Computed values

With r²SCAN+rVV10, we obtain for La6P5Se (C2/m) a normalized first moment of the occupied Se 4p projected density of states about E_F of -3.82 eV.
Calculations on Sr3Ca2LaTe6 (strontium calcium lanthanum telluride) (C2/m) with r²SCAN+rVV10 yield a normalized first moment of the occupied Te 5p projected density of states about E_F of -3.69 eV.
Calculations on Au2InTe3 (gold indium telluride) (Cc) with r²SCAN+rVV10 yield a normalized first moment of the occupied Te 5s projected density of states about E_F of -11.63 eV, a 5p orbital population per Te atom (occupied states) of 4.4 and a normalized first moment of the occupied Te 5p projected density of states about E_F of -3.16 eV.
With r²SCAN, we obtain for Y8PtP3Se4 (R-3m) a normalized first moment of the occupied Se 4p projected density of states about E_F of -4.57 eV.